Q: What does DFT (r2SCAN) give for W2NbTaS8 (Cmm2)?
A: The volume per atom is 19.6 Å3/atom.

Q: What does DFT-PBEsol give for ordered Si1.5Ge0.5C (Imm2)?
A: The density of electronic states g(E) within roughly 0.2 eV on either side of the Fermi level is 0.136 states/eV per atom.

Q: What does DFT-PBEsol give for a neutral zinc-site vacancy (V_Zn) in ZnGaInO4 (R3m) (vs. pure elements, 28 atoms/cell)?
A: The formation energy E_f is 6.06 eV.

Task: estimate the DFT-PBEsol result for CaB3C3 (R3m).
Answer: density of electronic states g(E) within roughly 0.4 eV on either side of the Fermi level 0.295 states/eV per atom